Simulation summary

At the r²SCAN level, Mg2SnGeP4 (space group I-4) (temperature: 900, carriers: electrons, doping: 19) shows an effective polar optical phonon energy ħω_po of 45 meV and an AMSET input longitudinal modulus of 111 GPa.

According to r²SCAN, Li5Cu2Ni3O10 (space group P-1) has a shear modulus of 80 GPa and a modulus of elasticity of 201 GPa.